Computed values

Calculations on gaseous BH2(NH3) (name: amminedihydridoboron) with G0W0@ωB97X-D3(BJ)//ωB97X-D3(BJ) (remark: not checked against measurements) yield an ionization energy of occupied level 1, counted from the highest, degenerate levels grouped of 6.1 eV, an ionization energy of occupied level 2, counted from the highest, degenerate levels grouped of 11.2 eV, an ionization energy of occupied level 3, counted from the highest, degenerate levels grouped of 11.5 eV, an ionization energy of occupied level 4, counted from the highest, degenerate levels grouped of 12.8 eV, an ionization energy of occupied level 5, counted from the highest, degenerate levels grouped of 13.2 eV and an ionization energy of occupied level 6, counted from the highest, degenerate levels grouped of 17.3 eV.
Calculations on an extra Ir atom in amorphous Sc2O3 (charge +1, mean over cells) with r2SCAN (remark: a learned potential made the glass; a saddle is unconfirmed) yield a Bader net charge q_B of Ir at the top of the migration barrier of 0.45 e, a M_tot at the migration TS of 0.0 μ_B, a d_min(Ir–X), X = any atom, migration saddle point of 2.00 Å and a distortion energy of the amorphous matrix at the saddle point for migration of 4.12 eV.
Calculations on an interstitial O₂ molecule in amorphous In-Ga-Zn oxide (In:Ga:Zn = 1:4:1) with HSE06 (remark: a learned potential made the glass; not checked against measurements, and a related check on crystals missed) yield a (0/-2) transition level SD over void-adjacent sites of 0.22 eV, a (0/-1) transition level SD over void-adjacent sites of 0.35 eV and a (-1/-2) transition level SD over void-adjacent sites of 0.29 eV.
With r2SCAN ΔSCF on r2SCAN+rVV10 geometries, we obtain for an Al atom (in AlCl2; bonded to 2 Cl, and to 3 O of the surface) of the adsorbed product of the step O-H* + AlCl3 → O-AlCl2* + HCl on amorphous Ta₂O₅ surface with OH at an areal density of 4.7 nm⁻² (coverage = 0.79/nm2) (remark: its lab check passed, but had no case like this; one small patch, and a learned potential made the glass; the surface is metastable, as it has a lower form; its calibration, in a metal, may not carry over; the product may have lower forms) an Al 2p3/2 binding energy (referenced to the vacuum level of the adsorbate-free surface, calibrated to one measured line) of 79.21 eV.
Calculations on thermal ALD of CuAl2 on Al-terminated θ-CuAl2(001) from Cu(P(CH3)3)(acac), then Al(CH3)3, then H2 (doses: 10 Pa for 2 s then 100 Pa for 10 s then 100 Pa for 10 s, with 5 s purges, acac: acetylacetonate) with a mean-field microkinetic model on rev-vdW-DF2 (worse than guessing on published processes) (remark: this model missed its lab check; the precursor already loosens a ligand as it lands; the model has no sink for the precursor's carbon, so any that stays limits growth; saturation is unsure, as dense layers rebuild the surface; no growth of CuAl2, with solid Al2O3 favoured; that may be false, as this functional puts deposition too far uphill) yield a net Al atom uptake per ALD cycle at 200 °C of -0.021 atoms/nm², a net Cu atom uptake per ALD cycle at 200 °C of -0.0066 atoms/nm², a net Al atom uptake per ALD cycle at 300 °C of 0.012 atoms/nm² and a net Cu atom uptake per ALD cycle at 300 °C of 0.00 atoms/nm².
With rev-vdW-DF2, we obtain for AlCl3 adsorbed on Al-terminated RuAl(100) precovered with 2.5 Me-amd per nm² (1.61 nm² cell, Me-amd: N,N'-dimethylacetamidinate) (remark: the layer rearranges into a higher form than its reference, and a lower one may exist) a minimum adsorbate–surface Al–Ru distance of 2.46 Å, a shortest Al(adsorbate)–Al(surface) bond length of 2.75 Å, a minimum adsorbate–surface Cl–Al distance of 2.42 Å and a max. Al-Cl bond length (adsorbate) of 2.33 Å.
With r2SCAN+rVV10, we obtain for a Pca2_1 Hf₀.₅Zr₀.₅O₂(111) ferroelectric capacitor with Rh(111) electrodes under short-circuit boundary conditions (6 cation planes thick, ordered alloy, fcc Rh strained to fit the film, abrupt single-domain model, polarization counted from cubic fluorite, with 1 O added for each outermost cation at its top interface, polarized away from the top interface) (remark: the same calculation in HSE06 missed its lab check) an electron barrier Φ_e at the interface with negative bound polarization charge of 2.83 eV, an electron SBH at the interface on the head side of the polarization vector of 2.17 eV, a hole Schottky barrier height with polarization pointing away from the interface of 1.69 eV and a hole SBH at the interface on the head side of the polarization vector of 2.35 eV.
With r2SCAN on HSE06 geometries, we obtain for the Ca_Al–Y_Al center in w-AlN (charge +1, spin 1, about Cs symmetry, nucleus: Al with 4 N at 1.85 to 1.90 Å, 1.9 Å from the atom with the most spin, mean of 2 alike) a ²⁷Al nuclear quadrupole coupling constant (NQCC) of 5.90 MHz and a site spin magnetisation (Voronoi-cell integration) of -0.006 electrons.
With r2SCAN, we obtain for an H atom (of a hydroxyl; nearest O at 0.972 and 1.93 Å; its O has Zn at 2.09 Å (which has 5 O), In at 2.21 Å (6 O), In at 2.39 Å (6 O)) at interstitial H (charge -1; as a hydroxyl; nearest metals In at 2.5 Å, In at 2.6 Å, Zn at 2.6 Å, Zn at 2.7 Å and Zn at 2.7 Å) in amorphous multicomponent oxide with In, Ga and Zn cations in a mole ratio of 3:1:2 (remark: such values missed their lab check, which had only other elements; a learned potential made the glass; metals trap two of the electrons, and in HSE06 such forms are almost never as stable as charge +1; includes a lasting rearrangement of the glass) a C_Q(²H) of 0.275 MHz and an EFG asymmetry parameter η of 0.06.
With r2SCAN, we obtain for Sc on Al's site in alpha-Al2O3 (space group R-3c) (charge -1, 1 unpaired electron) an on-site IFC of Sc (softest axis) of 13.6 eV/Å², a middle eigenvalue of the on-site force-constant matrix of Sc of 24.0 eV/Å² and a maximum principal value of the onsite force-constant tensor Φ_ii of the scandium atom of 24.0 eV/Å².
With r2SCAN, we obtain for an O atom (neighbours Ga at 1.88 Å (which has 4 O), Ga at 1.90 Å (4 O), Ga at 1.93 Å (4 O); 3.81 Å from the defect) at an O vacancy (charge +2; the missing O was bonded to 3 Ga; nearest metals Ga at 1.7 Å, Ga at 2.1 Å, Ga at 2.2 Å, Ga at 2.5 Å and Ga at 3.3 Å) in amorphous In-Ga oxide (In:Ga = 1:5) (remark: not checked against measurements; a learned potential made the glass; without the cell's charged background, about 0.2 eV higher per unit of positive charge; with the core hole its sign may differ) an initial-state ΔBE(O 1s) vs. the O mean in the defect-free film of 0.76 eV and an initial-state O 1s core-level binding energy shift relative to the same atom in the defect-free structure of 1.02 eV.
Calculations on a Zn atom (bonded to 4 O; 2.55 Å from the defect) at interstitial H (charge +1; as a hydroxyl; nearest metals Zn at 2.3 Å, Zn at 2.4 Å, Ga at 2.5 Å, Zn at 2.5 Å and Zn at 2.5 Å) in amorphous ternary oxide containing gallium and zinc in a mole ratio of 1 to 2 with r2SCAN (remark: not checked against measurements; a learned potential made the glass; without the cell's charged background, about 0.2 eV higher per unit of positive charge; with the core hole its sign may differ) yield an initial-state ΔBE(Zn 1s) vs. the Zn mean in the defect-free film of 0.45 eV and an initial-state Zn 1s core-level binding energy shift relative to the same atom in the defect-free structure of 0.25 eV.